| Crystal | Space group | Method | Result | measured |
|---|---|---|---|---|
| ordered LaAs0.25P0.75 | Pm-3m | r2SCAN+rVV10 | ρ_calc 5.34 g cm⁻³; energy relative to competing phases 4 meV/atom; cohesion energy 5.64 eV atom⁻¹ | - |
| GaSnO(BO3) | Pnma | r2SCAN+rVV10 | ρ_calc 5.25 g cm⁻³; energy relative to competing phases -8 meV/atom; cohesion energy 5.60 eV atom⁻¹ | - |
| La13 O36 Sc11 | P-1 | r²SCAN | ρ_calc 5.83 g cm⁻³; energy relative to competing phases 27 meV/atom; cohesion energy 7.09 eV atom⁻¹ | - |
| potassium nitrite (KNO2) | P2_1/c | r²SCAN | ρ_calc 2.01 g cm⁻³; energy relative to competing phases 16 meV/atom; cohesion energy 3.81 eV atom⁻¹ | KNO2 (monoclinic, Cm): density 1.915 g/cm³ |
| Li3 Ni1 Si1 | R3m | r²SCAN | ρ_calc 2.79 g cm⁻³; energy relative to competing phases 15 meV/atom; cohesion energy 3.11 eV atom⁻¹; density of states at the Fermi level 0.21 per eV per atom | - |
| La1 Lu1 Mn2 O6 | R3 | r²SCAN | ρ_calc 7.41 g cm⁻³; cohesion energy 6.13 eV atom⁻¹; density of states at the Fermi level 0.066 per eV per atom | - |
| Rb2 Sn1 Te4 Zr1 | C2/c | r2SCAN+rVV10 | ρ_calc 4.61 g cm⁻³; cohesion energy 3.58 eV atom⁻¹ | - |
| Au4 Ca3 | R-3 | r²SCAN | ρ_calc 9.29 g cm⁻³; energy relative to competing phases 2 meV/atom; cohesion energy 3.67 eV atom⁻¹; density of states at the Fermi level 0.37 per eV per atom | - |
| Te2 Th1 Zr1 | P4/mmm | r2SCAN+rVV10 | ρ_calc 9.41 g cm⁻³; cohesion energy 5.37 eV atom⁻¹; density of states at the Fermi level 0.389 per eV per atom | - |
| Sc2 Sn7 | Pmmn | r²SCAN | ρ_calc 6.75 g cm⁻³; cohesion energy 3.70 eV atom⁻¹; density of states at the Fermi level 0.456 per eV per atom | - |
| Li2MgPdO3 | Pmmm | r²SCAN | ρ_calc 4.52 g cm⁻³; energy relative to competing phases 76 meV/atom; cohesion energy 4.34 eV atom⁻¹ | - |
| As1 Co1 H2 Th1 | P6_3/mmc | r²SCAN | ρ_calc 9.92 g cm⁻³; energy relative to competing phases -17 meV/atom; cohesion energy 4.42 eV atom⁻¹; density of states at the Fermi level 0.19 per eV per atom | - |
| Br6 Ra2 Sr1 | P-6 | r2SCAN+rVV10 | ρ_calc 5.53 g cm⁻³; energy relative to competing phases 25 meV/atom; cohesion energy 4.04 eV atom⁻¹ | - |
| nitronium hexafluorobromate ((NO2)BrF6) | P1 | r2SCAN+D4 | ρ_calc 2.84 g cm⁻³; energy relative to competing phases -3 meV/atom | - |
| Pt5 Th3 | P-62m | r²SCAN | ρ_calc 15.75 g cm⁻³; energy relative to competing phases 4 meV/atom; cohesion energy 7.10 eV atom⁻¹; density of states at the Fermi level 0.46 per eV per atom | - |
| Cu1 Li3 | Fm-3m | r²SCAN | ρ_calc 2.32 g cm⁻³; energy relative to competing phases 77 meV/atom; cohesion energy 2.10 eV atom⁻¹; density of states at the Fermi level 0.35 per eV per atom | - |
| Ac1 O6 Ra2 Ta1 | C2/m | r²SCAN | ρ_calc 9.14 g cm⁻³; energy relative to competing phases -17 meV/atom; cohesion energy 6.42 eV atom⁻¹ | - |
| Ba1 P2 Re2 | I4/mmm | r²SCAN | ρ_calc 9.28 g cm⁻³; energy relative to competing phases 48 meV/atom; cohesion energy 5.41 eV atom⁻¹; density of states at the Fermi level 0.62 per eV per atom | - |
| ordered Ba0.5Sr0.5Tl3 | P-6m2 | r²SCAN | ρ_calc 9.40 g cm⁻³; energy relative to competing phases 21 meV/atom; cohesion energy 2.39 eV atom⁻¹; density of states at the Fermi level 0.47 per eV per atom | - |
| Ag1 Ga2 | Fm-3m | r²SCAN | ρ_calc 7.08 g cm⁻³; energy relative to competing phases 81 meV/atom; cohesion energy 2.77 eV atom⁻¹; density of states at the Fermi level 0.31 per eV per atom | - |
| tetragonal thallium monoselenide | - | r²SCAN | ρ_calc 8.01 g cm⁻³; energy relative to competing phases -14 meV/atom; cohesion energy 2.68 eV atom⁻¹ | density 8.2 g/cm³ (tetragonal) |
| Al1 C4 Ta5 | R-3m | r²SCAN | ρ_calc 12.97 g cm⁻³; energy relative to competing phases 60 meV/atom; cohesion energy 7.99 eV atom⁻¹; density of states at the Fermi level 0.48 per eV per atom | - |
| In1 Re1 Zr2 | P4/mmm | r²SCAN | ρ_calc 10.04 g cm⁻³; energy relative to competing phases 3 meV/atom; density of states at the Fermi level 0.26 per eV per atom | - |
| Al1 Cs2 F6 Rb1 | Fm-3m | r²SCAN | ρ_calc 4.44 g cm⁻³; energy relative to competing phases -26 meV/atom; cohesion energy 4.54 eV atom⁻¹ | - |